| Compound | Theory | Nearest-neighbour distance from adsorbate Al to surface Al [Å] | Shortest N–Al bond length between adsorbate and surface [Å] | Internal Al-N bond length of the adsorbate [Å] | Internal C-N bond length of the adsorbate [Å] | Internal Al-H bond length of the adsorbate [Å] |
|---|---|---|---|---|---|---|
| AlH(N(CH$_3$)$_2$) on the Al-termination of Ni$_2$Al$_3$(10-11) | rev-vdW-DF2 | 2.68 | 1.98 | 2.00 | 1.48 | 1.60 |